Calculated properties

crystal	symmetry	functional	result
SnGe4O9	C2	DFT-r2SCAN	ΔH_f -1.7 eV atom⁻¹
ordered MgSe0.5S0.5	R-3m	DFT-HSE06	theoretical electronic band gap 2.9 eV
Li2TaNbO6 (lithium tantalum niobium oxide)	R3	DFT-r2SCAN	magnetic moment per atom 0.0 Bohr magnetons per atom
Ag2RbS4Sb	P3_221	r2SCAN+rVV10	theoretical minimum direct energy gap 1.16 eV
Ca5Ge3O11	P-1	DFT-r2SCAN	density 3.80 g/cm³; energy above the convex hull of competing phases 10 meV atom⁻¹; E_coh 5.53 eV atom⁻¹
SrMg2Bi2 intermetallic	P-3m1	DFT-r2SCAN	bulk modulus K 37 GPa
Mn7Fe intermetallic	P4/mmm	DFT-r2SCAN	ΔH_f 0.0 eV atom⁻¹
CaTeO3	P21	DFT-HSE06	theoretical minimum direct energy gap 4.72 eV; density 4.05 g/cm³; energy above the convex hull of competing phases 12 meV atom⁻¹